Simulation summary

We ran r²SCAN on rhenium at the manganese position in L12 Mn3Ge (1 in 24) and found that its length of lattice vector a is 3.801 Å, its ⟨d_NN⟩ (dopant site, 12-fold coordination) is 2.685 Å and its relative variation of the volume per atom is 1.734 %.
We ran GGA-PBEsol on the (100) face of BaDy2NiO5 (space group Immm) (3.7 Å film) and found that its mean density of states in a window of roughly ±0.2 eV centred on E_F is 1.505 states/eV per atom, its spin polarization near the Fermi level is -100 % and its largest local magnetic moment (spin contribution) is 4.787 μ_B.
We ran PET-OMat-S (machine-learned potential) on CrTiSiN (space group R3m) (remark: without LO-TO splitting) and found that its highest Γ-point phonon frequency is 641 1/cm.
We ran r²SCAN on PdAgZnIn (space group F-43m) and found that its mean density of states in a window of roughly ±0.4 eV centred on E_F is 0.282 states/eV per atom.
We ran r²SCAN on a neutral N interstitial in Mg7Au (space group Fm-3m) (64-atom cell, Au-rich) (remark: doubtful: the cell's symmetry or starting geometry may have kept it from a lower structure) and found that its E_f is -1.45 eV.
We ran HSEsol on the (010) surface of Be2CdSe3 (space group Fdd2) (11.6 Å film) and found that its electron affinity χ is 3.01 eV.
We ran GGA-PBEsol on arsenic at the tellurium position (site 1 of 5) in Pb6SnSe2Te5 (space group I4mm) (4% As) (remark: doubtful: the cells may differ in a second way, such as a distortion that only some of them made, so their differences needn't come from the stated change) and found that its calculated largest energy gap near the Fermi level is 0.275 eV.
We ran r²SCAN on the (110) face of Y3NbRu4 (space group P4/mmm) (6.9 Å film) and found that its surface energy σ is 1.82 J m⁻².
We ran GGA-PBEsol on a neutral boron vacancy defect (next to 2 B and 8 Fe) in MnFe6CoB4 (space group Cmm2) (36-atom cell) and found that its mean density of states in a window of roughly ±0.4 eV centred on E_F is 0.996 states/eV per atom, its spin polarization near the Fermi level is 8.39 %, its total magnetization of the cell is 34.14 μ_B and its largest local magnetic moment (spin contribution) is 1.972 μ_B.
We ran r²SCAN on the (0001) surface of PuCl3 (space group P63/m) (4.2 Å film) and found that its largest local magnetic moment (spin contribution) is 4.732 μ_B.
When indium at the cadmium position in CdHg3STe3 (space group Amm2) (1 in 4) is calculated with GGA-PBEsol, the substitution energy is 0.47 eV.
When a neutral arsenic-on-gallium antisite in GaAl3N2As2 (space group P3m1) (32-atom cell) is calculated with r²SCAN, the mean density of states in a window of roughly ±0.4 eV centred on E_F is 0.092 states/eV per atom.
We ran r2SCAN+D3(BJ) on a sheet of ZrTi2Se6 (space group C2/m) (1 layer) and found that its heat of formation is -1.28 eV per atom.
When a neutral tungsten vacancy defect (site 3 of 3) in VW5N6 (space group P-6m2) (48-atom cell) is calculated with r2SCAN+SOC, the mean density of states in a window of roughly ±0.4 eV centred on E_F is 0.390 states/eV per atom.
When a neutral hydrogen interstitial defect in MoSTe (space group P3m1) (36-atom cell) is calculated with BEEF-vdW (remark: doubtful: the moment doesn't fit the electron count, so bands are partly filled on this k-mesh), the total magnetization of the cell is 0.832 μ_B and the largest local magnetic moment (spin contribution) is 0.194 μ_B.
When the (11-20) surface of LaCrAs2 (space group R-3m) (6.0 Å film) is calculated with r2SCAN+rVV10, the vacuum work function is 3.66 eV.
When a neutral Se vacancy (site 5 of 7) in Zn8SSe7 (space group P3m1) (48-atom cell) is calculated with WC, the calculated largest energy gap near the Fermi level is 1.241 eV and the calculated energy gap between occupied and unoccupied states is 1.241 eV.
When Sb substituting for Te (site 1 of 2) in Li2In2STe3 (space group C2) (1 in 12) is calculated with WC, the total magnetization of the cell is 1 μ_B and the largest local magnetic moment (spin contribution) is 0.585 μ_B.
We ran r2SCAN+rVV10 on Ti3RhCo8 (space group P2/m) (remark: doubtful) and found that its heat of formation is -0.25 eV per atom.
We ran HISS on IrGe4 (space group C2/c) and found that its mean density of states in a window of roughly ±0.4 eV centred on E_F is 0.243 states/eV per atom.
We ran HSE on a neutral niobium vacancy defect (site 1 of 2) in ordered Ta0.625Nb0.375C (space group P4/mmm) (32-atom cell, from the pure elements) (remark: doubtful: it includes the strain energy of another functional's geometry) and found that its E_f is 4.58 eV.
We ran LDA on wolframite-type InVO4 (space group P2/c) and found that its calculated largest energy gap near the Fermi level is 1.674 eV and its calculated energy gap between occupied and unoccupied states is 1.674 eV.
When a neutral boron interstitial defect in Pt5ZnAs (space group P4/mmm) (28-atom cell, from the pure elements) is calculated with rMS-RPBEl (remark: doubtful: it includes the strain energy of another functional's geometry), the E_f is 0.46 eV.
When VGeO4 (space group I41md) is calculated with r²SCAN, the heat of formation is -2.26 eV per atom.
We ran r²SCAN on Nb4VGe3 (space group I4/mcm) and found that its mean density of states in a window of roughly ±0.4 eV centred on E_F is 0.555 states/eV per atom.
When IrSbTe (space group P213) is calculated with MS2, the m_h* (harmonic average over directions) is 0.268 mₑ.
We ran r²SCAN on the (101) face of Y4ZnAl (space group P4/mmm) (10.1 Å film) and found that its mean distance to the closest neighbouring atom is 3.059 Å, its slab thickness d between the centres of the outermost atoms is 9.080 Å and its minimum nearest-neighbour distance is 2.994 Å.
When mercury at the aluminum position in MgAu8Al2 (space group P-1) (1 in 6) is calculated with r²SCAN, the length of lattice vector a is 4.063 Å, the cell parameter along the b axis is 6.672 Å, the c is 7.674 Å, the ⟨d_NN⟩ (dopant site, 12-fold coordination) is 2.971 Å and the relative variation of the volume per atom is 1.644 %.
We ran SOGGA11 on aluminum at the nickel position in Pd6NiCu (space group P4/mmm) (1 in 4) and found that its mean density of states in a window of roughly ±0.4 eV centred on E_F is 1.332 states/eV per atom, its spin polarization near the Fermi level is -15.60 %, its total magnetization of the cell is 2.792 μ_B and its largest local magnetic moment (spin contribution) is 0.624 μ_B.
When Zn substituting for Ge (site 1 of 2) in Ge (space group P43212) (1 in 48) is calculated with AK13, the calculated largest energy gap near the Fermi level is 0.429 eV and the calculated energy gap between occupied and unoccupied states is 0.022 eV.
When Ni3AuZn2 (space group P4/mmm) is calculated with optPBE-vdW, the mean density of states in a window of roughly ±0.2 eV centred on E_F is 0.442 states/eV per atom.
When a slab cut parallel to the (100) plane of CrRh8 (about 8 Å thick ({110} on the underlying cubic axes)) is calculated with LDA, the vacuum work function is 4.84 eV.